DFT results

Compound & Case & Method & Remark & Result \\
\hline
interstitial O near the orthorhombic Hf0.5Zr0.5O2(100)/amorphous SiO2 interface & depth 0.5 Å in amorphous SiO2 measured from interface 2, bonds to 1 O and 1 Zr in the 0 charge state and to 1 Hf, 1 Si and 1 Zr in the -2 state & TASK & one site in one model; the defect moves or rebonds away from this site; the same calculation in HSE06 missed its lab check & effective correlation energy U (charge -1) -0.12 eV \\
vacant Al site near the interface of Si3N4 on both polar faces of Al0.25Ga0.75N & interface 2: N-polar Al0.25Ga0.75N(000-1) against Si3N4, site 1.4 Å into Al0.25Ga0.75N with 4 N neighbours & hybrid DFT (HSE06) & one site in one model; includes a wider rearrangement of the stack; a broken-symmetry spin state; this method missed its lab check & effective correlation energy U (charge +1) 0.86 eV; effective correlation energy U (charge 0) -0.22 eV \\
V_N near the a-Al2O3/a-Si3N4 interface & layer: amorphous Si3N4, distance from interface 2: 3.1 Å, bonded atoms: 3 Si & hybrid DFT (HSE06) & one site in one model; the carrier is trapped on other atoms nearby; not converged with the cell's size; this method missed its lab check & effective correlation energy U (charge +2) -0.48 eV; effective correlation energy U (charge +1) 3.26 eV \\
O_i near SiO2/4H-SiC on the polar (0001) and (0001̄) faces (model 3) & 4H-SiC (0001) Si-face/SiO2, interface 1, 5.6 Å into the 4H-SiC, charge +2 bonded to 1 C and 2 Si, charge -2 bonded to 4 Si & TASK & one site in one model; a charge may be bound only by the small cell; its depth differs with its charge; the same calculation in HSE06 missed its lab check & effective correlation energy U (charge 0) 3.30 eV; effective correlation energy U (charge -1) -2.32 eV \\
interstitial H near the interface of SiO2 on Si(001) (model 3) & 1.3 Å into the amorphous SiO2 from interface 1, bonded to 1 Si at charge +1, bonded to 1 Si at charge -1 & TASK & one site in one model; its rebonding leaves an atom further out short of a bond; the H stays a proton, with its electrons on the stack's own atoms; the same calculation in HSE06 missed its lab check & effective correlation energy U (charge 0) -0.52 eV \\
O vacancy in the interfacial region of orthorhombic Hf0.5Zr0.5O2(100) on amorphous Al2O3 & depth 4.6 Å into o-Hf0.5Zr0.5O2 measured from interface 2, 1 Hf + 2 Zr coordination & TASK & one site in one model; the same calculation in HSE06 missed its lab check & effective correlation energy U (charge +1) 0.56 eV; effective correlation energy U (charge 0) 1.08 eV; effective correlation energy U (charge -1) -0.10 eV \\
near-interface O interstitial in HfSiO4/Si(001) & 0.5 Å deep on the Si side of interface 2, lower Si(001)/HfSiO4, 3 Si bonds at q = +2, 2 Si bonds at q = -2 & hybrid DFT (HSE06) & one site in one model; its rebonding leaves an atom further out short of a bond; this method missed its lab check & effective correlation energy U (charge -1) -2.80 eV \\
interstitial fluorine near the interface between amorphous Al2O3 and the underlying amorphous InGaZn4O7 & on the a-Al2O3 side, 5.3 Å from interface 1, bonds to Al: 2 at charge +1, 1 at charge -1 & HISS & one site in one model; includes a wider rearrangement of the stack; involves a charge at which the stack's own anions bond to each other; its depth differs with its charge; the same calculation in HSE06 missed its lab check & effective correlation energy U (charge 0) 0.00 eV \\
substitutional In on the P site near the In-terminated InP(001) surface covered with Al2O3 & 1.1 Å into the InP from interface 2, the lower cation-terminated (001) face of InP against Al2O3, at a site bonded to 4 In & DFT (r2SCAN) & one site in one model; includes a wider rearrangement of the stack; the same calculation in HSE06 missed its lab check & effective correlation energy U (charge +3) -0.31 eV; effective correlation energy U (charge +2) 0.80 eV; effective correlation energy U (charge +1) -0.15 eV; effective correlation energy U (charge 0) 0.49 eV; effective correlation energy U (charge -1) 0.25 eV \\
O vacancy near the interface of Al2O3/SiO2 on Si(001) & interface 4 between the lower (001) face of Si and amorphous SiO2, 1.4 Å into the SiO2, 2 Si nearest neighbours & DFT (r2SCAN) & one site in one model; the same calculation in HSE06 missed its lab check & effective correlation energy U (charge 0) 1.93 eV \\
nitrogen on the oxygen site near the interface of a-HfO2 on a-InGaZn4O7 & interface 2, depth 4.0 Å into a-InGaZn4O7, CN(Ga) = 1, CN(Zn) = 2 & TASK & one site in one model; includes a wider rearrangement of the stack; not converged with the cell's size; the same calculation in HSE06 missed its lab check & effective correlation energy U (charge +3) 0.49 eV \\
interstitial N near the interface of amorphous SiO2 on amorphous InGaZnO4 & 1.8 Å into the amorphous InGaZnO4 from interface 2, bonded to 1 Ga + 2 O at charge +3, bonded to 1 In + 1 O + 1 Si + 1 Zn at charge -1 & DFT (r2SCAN) & one site in one model; includes a wider rearrangement of the stack; its depth differs with its charge; the same calculation in HSE06 missed its lab check & effective correlation energy U (charge 0) 1.20 eV \\